[DFT-r2SCAN] Ba2Pt6InGe [C2/m] (remark: metallic, and in good metals electrons carry most of the heat): bulk-to-shear modulus ratio = 2.88, longitudinal sound velocity = 3.43 km s⁻¹, sound velocity v_T (shear mode) = 1.67 km s⁻¹, average sound velocity = 1.88 km s⁻¹, Θ_D = 197 K, minimum phonon thermal conductivity = 0.47 W m⁻¹ K⁻¹
[DFT-r2SCAN] Cd2RuF8 [C2/m]: cell volume per atom = 14.0 Å^3/atom
[DFT-r2SCAN] Ti2Co2IrPtZn2 [P-4m2] (remark: metallic, and in good metals electrons carry most of the heat): bulk-to-shear modulus ratio = 2.68, longitudinal sound velocity = 5.05 km s⁻¹, sound velocity v_T (shear mode) = 2.52 km s⁻¹, average sound velocity = 2.83 km s⁻¹, Θ_D = 354 K, minimum phonon thermal conductivity = 0.99 W m⁻¹ K⁻¹
[DFT-r2SCAN] ScCoSn [Pnma]: G-modulus = 51.6 GPa, Young's modulus (Y) = 130 GPa, Poisson coefficient = 0.26, density ρ = 6.65 g/cc, K = 87.4 GPa, A_U = 0.17
[r²SCAN+rVV10] Sr2NI [R-3m]: effective mass of electrons = 0.51 m₀
[DFT-r2SCAN] C15 ScIr2 [Fd-3m]: Fermi-level density of states = 0.61 per eV per atom
[r²SCAN+rVV10] Y2AgBi4 [P-4m2]: elastic constant C11 = 101 GPa, elastic constant C12 = 59.9 GPa, elastic constant C13 = 45.0 GPa, elastic constant C33 = 79.2 GPa, elastic constant C44 = 23.4 GPa, elastic constant C66 = 42.3 GPa
[DFT-HSE06] K3Sc2UTe6 [C2/m]: calculated direct gap E_g^dir = 1.30 eV